DFT results

Task: estimate the DFT-r2SCAN result for lorándite TlAsS2.
Answer: cohesive energy per atom 3.03 eV per atom

Q: What does r2SCAN+rVV10 give for Pd2ZrGa intermetallic [Fm-3m]?
A: The cohesive energy per atom is 5.23 eV per atom.

Q: What does DFT-r2SCAN give for NaSb [P21/c]?
A: The cohesive energy per atom is 2.27 eV per atom.

Task: estimate the r2SCAN+rVV10 result for hexagonal MgB2.
Answer: cohesive energy per atom 4.99 eV per atom
In the lab, it shows a cohesive energy of 323.3 kcal/mol (derived from formation enthalpy at 298 K).

Q: What does RPA give for hexagonal PtSn (single point on the r2SCAN geometry)?
A: The cohesive energy per atom is 5.08 eV per atom.

Q: What does r2SCAN+rVV10 give for orthorhombic CaCl2 [Pnnm]?
A: The cohesive energy per atom is 4.41 eV per atom.
In the lab, it shows a cohesive energy of 4.17 eV per atom (heats of formation).

Q: What does DFT-r2SCAN give for rock-salt AgF [Fm-3m]?
A: The cohesive energy per atom is 3.00 eV per atom.
When it is measured, the cohesive energy is 136 kcal/mol (six-coordinate structure).

Q: What does r2SCAN+rVV10 give for Tl2O (thallium oxide) [R-3m]?
A: The cohesive energy per atom is 3.20 eV per atom.
Measurements on Tl2O (R-3m) find a cohesive energy of 2.69 eV per atom (heats of formation).

Task: estimate the DFT-r2SCAN result for chalcocyanite (CuSO4).
Answer: cohesive energy per atom 4.22 eV per atom
As measured, it has a cohesive energy of 2385.2 kJ/mol (standard enthalpy of atomisation at 298 K).

Q: What does DFT-r2SCAN give for Heusler Pd2ZrIn?
A: The cohesive energy per atom is 4.82 eV per atom.

Task: estimate the DFT-r2SCAN result for 1T-ZrSe2 [P-3m1].
Answer: cohesive energy per atom 5.16 eV per atom
When it is measured, the cohesive energy is 5.09 eV per atom (heats of formation).

Task: estimate the AFQMC result for SnF4 [I4/mmm] (on the r2SCAN+rVV10 structure).
Answer: cohesive energy per atom 3.93 eV per atom
As measured, it has a cohesive energy of 3.69 eV per atom (heats of formation).

Q: What does RPA give for Heusler Co2MnSi [Fm-3m] (single point on the r2SCAN geometry)?
A: The cohesive energy per atom is 4.20 eV per atom.

Q: What does r2SCAN+rVV10 give for D023 ZrAl3?
A: The cohesive energy per atom is 4.83 eV per atom.

Task: estimate the DFT-r2SCAN result for ScAu2 [I4/mmm].
Answer: cohesive energy per atom 4.50 eV per atom

Task: estimate the RPA result for PbCl2-type BaI2 (based on the r²SCAN-rVV10 crystal structure).
Answer: cohesive energy per atom 3.50 eV per atom
When BaI2 (Pnma) is measured, the cohesive energy is 3.55 eV per atom (heats of formation).

Task: estimate the DFT-r2SCAN result for Sr(NO3)2 [Pa-3].
Answer: cohesive energy per atom 4.30 eV per atom

Task: estimate the r2SCAN+rVV10 result for GdB6 (gadolinium boride) [Pm-3m].
Answer: cohesive energy per atom 6.51 eV per atom

Task: estimate the DFT-r2SCAN result for CaCuP2O7 [P21/c].
Answer: cohesive energy per atom 5.39 eV per atom

Q: What does r2SCAN+rVV10 give for cubic Laves phase ZrCr2?
A: The cohesive energy per atom is 4.37 eV per atom.

Task: estimate the r2SCAN+rVV10 result for Eu [Im-3m].
Answer: cohesive energy per atom 2.40 eV per atom
As measured, Eu (bcc, Im-3m) has a cohesive energy of 43 kcal/mol (atomization enthalpy at 298 K).

Task: estimate the r2SCAN+rVV10 result for C15 ZrFe2.
Answer: cohesive energy per atom 5.48 eV per atom

Q: What does r2SCAN+rVV10 give for CeMoO4Cl [Pc]?
A: The cohesive energy per atom is 6.06 eV per atom.

Q: What does DFT-r2SCAN give for Tl6SI4 [P4/mnc]?
A: The cohesive energy per atom is 2.54 eV per atom.

Q: What does DFT-r2SCAN give for Bi2MnTe4 (bismuth manganese telluride) [R-3m]?
A: The cohesive energy per atom is 2.75 eV per atom.

Task: estimate the r2SCAN+rVV10 result for β-GeS2 [P21/c].
Answer: cohesive energy per atom 3.80 eV per atom
Measurements on GeS2 (phase not stated) find a cohesive energy of 3.63 eV per atom (heats of formation).

Q: What does RPA give for YGa intermetallic [Cmcm] (single point on the r2SCAN geometry)?
A: The cohesive energy per atom is 4.25 eV per atom.

Task: estimate the r2SCAN+rVV10 result for SrGa2O4 (strontium gallium oxide) [P21/c].
Answer: cohesive energy per atom 5.27 eV per atom

Task: estimate the r2SCAN+rVV10 result for LuAu2 intermetallic [I4/mmm].
Answer: cohesive energy per atom 4.99 eV per atom

Q: What does r2SCAN+rVV10 give for Magnéli phase V5O9?
A: The cohesive energy per atom is 6.31 eV per atom.

Q: What does r2SCAN+rVV10 give for CuHg(SeO3)2 [P21/c]?
A: The cohesive energy per atom is 3.52 eV per atom.

Task: estimate the DFT-r2SCAN result for AuTeI [P21/c].
Answer: cohesive energy per atom 2.48 eV per atom